[SevenNet-0 (machine-learned potential)] trigonal copper thiogallate (P3m1): formation energy = -0.51 eV/atom